When Ti3Pt3Sn2Si [P3m1] is calculated with DFT (PBEsol), the volume per atom is 18.5 Å^3/atom.